With LMBJ, we obtain for BeTe in P-3m1 (remark: doubtful) an electron band mass of 0.39 m0. With rev-vdW-DF2, we obtain for ZrSeTe in P21/m (remark: doubtful: it relaxed to a cell whose proportions differ from the given one's by over 8%) an average volume per atom of 28 Å3/atom. Calculations on orthorhombic ZrMoSi4C6 in Pmm2 with hybrid DFT (HSE06) (remark: doubtful: it includes the strain energy of another functional's geometry) yield a formation energy from the elements of 0.0 eV/atom. Calculations on trigonal La2Au6Zn in P-3m1 with optB88-vdW yield an average volume per atom of 22 Å3/atom. Calculations on tetragonal RuPd8 in I4/mmm with DFT (r2SCAN) yield an average volume per atom of 15 Å3/atom. With MACE-MPA-0 (machine-learned potential), we obtain for MnCr2SiSe6 in R3 (+1% biaxial strain in the (0001) plane) an average volume per atom of 21 Å3/atom. With N12, we obtain for tetragonal La2Rh4CoBi3 in P-4m2 a density of states N(E) averaged over approximately E_F ± 0.2 eV of 0.887 states/eV per atom and a maximum local spin moment of 1.619 μ_B. With DFT (PBEsol), we obtain for Hf3Co4Al in R-3m (on the lattice of Hf3Ru4Al) a calculated energy band gap of 0.0 eV. Calculations on hexagonal HfMoN2 in P-6m2 with DFT (r2SCAN) yield an a of 3.158 Å, a length of lattice vector c of 10.22 Å, a theoretical density of 11.38 g/cm³, a ⟨d_NN⟩ of 2.192 Å, a distance from nitrogen to the closest atom in its first coordination shell of 2.137 Å and a maximum first-shell N–neighbour separation r_max of 2.334 Å. Calculations on orthorhombic Lu4CO3 in Cmmm (-4.5% biaxial strain in the (001) plane) with r2SCAN-L yield a density of states N(E) averaged over approximately E_F ± 0.2 eV of 0.240 states/eV per atom. With SCAN, we obtain for tetragonal MgPbSe2 in I-42d (remark: doubtful: it includes the strain energy of another functional's geometry) a formation energy from the elements of -0.9 eV/atom. Calculations on AgAu3Ge in C2/c with hybrid DFT (HSE06) yield a density of states N(E) averaged over approximately E_F ± 0.2 eV of 0.243 states/eV per atom.